Calculated properties

r²SCAN run on In2AlSb3 (space group I-4m2) finished: net magnetization = 0.00 μB/atom